compound; system; theory; remark; log10 of the ratio of the uptake rate on bare Si to that on SiOCH at 400 °C; log10 of the ratio of the uptake rate on bare Si to that on SiOCH at 500 °C
bare Si(100), with buckled dimers (p(2×2)) versus methylated amorphous SiO2 (a model of SiOCH), with 2.8 Si-CH3 and 1.4 OH per nm²; initial uptake of SiH4 with no inhibitor, precursor partial pressure 10 Pa; transition-state theory on optB88-vdW//r2SCAN+rVV10 (no better than guessing on published processes); "r2SCAN+rVV10 missed its lab check on sticking probabilities; first steps on ideal surfaces, not a film's selectivity; one patch of a glass that a learned potential made; the slab may have a lower form; this approach missed its lab check on selectivity"; 9.5; 8.1